DFT results

1. orthorhombic Cr2TiB4 [Immm]: r2SCAN meta-GGA maximum sphere-projected spin moment 1.33 Bohr magnetons
2. orthorhombic Cu4YSr2O8 [Cmmm]: r2SCAN meta-GGA maximum sphere-projected spin moment 0.47 Bohr magnetons
3. CsCe2CuTeSe3 [Cmcm]: r²SCAN+rVV10 maximum sphere-projected spin moment 1.02 Bohr magnetons, stabilization energy of the best altermagnetic state over the best competing magnetic state -1.0 meV per magnetic atom
4. tetragonal In2ZnCo3 [P4/mmm]: r2SCAN meta-GGA maximum sphere-projected spin moment 1.50 Bohr magnetons